Compound; Space group; System; Method; Remark; Result
Cs3MnI5; I4/mcm; -; PBEsol+DMFT; -; "largest persistent d-electron local moment in the paramagnet 4.846 μB; largest instantaneous d-shell magnetic moment 4.861 μB"
RhSnTa4; I422, tetragonal; -; PBEsol+DMFT; -; "largest persistent d-electron local moment in the paramagnet 0.053 μB; largest instantaneous d-shell magnetic moment 1.256 μB; quasiparticle mass enhancement 1.011"
C3NP2RhSr3; Pm, monoclinic; -; PBEsol+DMFT; -; "largest persistent d-electron local moment in the paramagnet 0.000 μB; largest instantaneous d-shell magnetic moment 1.289 μB"
AlO6RuSr2; Fm-3m, cubic; neutral vacant strontium site (Va(Sr)), 40 atoms/cell; PBEsol+DMFT; not the ground state; "largest persistent d-electron local moment in the paramagnet 1.766 μB; largest instantaneous d-shell magnetic moment 2.303 μB"
CuF6Sn; P-1, triclinic; -; PBEsol+DMFT; -; "largest persistent d-electron local moment in the paramagnet 0.970 μB; largest instantaneous d-shell magnetic moment 0.987 μB"
LiMnSb; P4/nmm, tetragonal; neutral antimony interstitial (Sb(i)), 24 atoms/cell; PBEsol+DMFT; -; "largest persistent d-electron local moment in the paramagnet 4.687 μB; largest instantaneous d-shell magnetic moment 4.722 μB"
Co3Fe2Ga; P-3m1, trigonal; -; PBEsol+DMFT; -; "largest persistent d-electron local moment in the paramagnet 2.544 μB; largest instantaneous d-shell magnetic moment 2.766 μB"
Fe5Si; P4/mmm, tetragonal; -; PBEsol+DMFT; -; "largest persistent d-electron local moment in the paramagnet 2.024 μB; largest instantaneous d-shell magnetic moment 2.443 μB"
Co2Ta; Fd-3m, cubic; -; PBEsol+DMFT; -; "largest persistent d-electron local moment in the paramagnet 0.228 μB; largest instantaneous d-shell magnetic moment 1.476 μB; quasiparticle mass enhancement 1.361"
Sr2NiBiO6; I4/mmm; -; PBEsol+DMFT; -; "largest persistent d-electron local moment in the paramagnet 0.228 μB; largest instantaneous d-shell magnetic moment 1.252 μB; quasiparticle mass enhancement 1.428"
MnBi2S4; I41/amd; Ag substituting for Mn, 1 in 4; PBEsol+DMFT; -; "largest persistent d-electron local moment in the paramagnet 4.657 μB; largest instantaneous d-shell magnetic moment 4.696 μB"
MoN2Ta(11-20); P-6m2, hexagonal; 4.3 Å slab; PBEsol+DMFT; -; "largest persistent d-electron local moment in the paramagnet 0.220 μB; largest instantaneous d-shell magnetic moment 1.752 μB; quasiparticle mass enhancement 1.124"